Computed values

Q: What does DFT-r2SCAN give for WSi (space group P2₁3, no. 198)?
A: The density is 12.26 g/cm3, the energy above the convex hull of competing phases is 78 meV per atom, the energy of cohesion is 6.48 eV/atom and the density of states at the Fermi energy is 0.52 per eV per atom.

Q: What does DFT-r2SCAN give for YRh2P2 (space group I4/mmm)?
A: The density is 7.67 g/cm3, the energy above the convex hull of competing phases is 69 meV per atom, the energy of cohesion is 5.54 eV/atom and the density of states at the Fermi energy is 0.43 per eV per atom.

Q: What does DFT-r2SCAN give for La₃WO₆Cl₃ (space group P6₃/m, no. 176)?
A: The density is 6.34 g/cm3, the energy above the convex hull of competing phases is -38 meV per atom and the energy of cohesion is 6.35 eV/atom.

Task: estimate the DFT-r2SCAN result for Ta₃ZnN (space group Cmcm, no. 63).
Answer: density 14.60 g/cm3, energy above the convex hull of competing phases 80 meV per atom, energy of cohesion 6.65 eV/atom and density of states at the Fermi energy 0.34 per eV per atom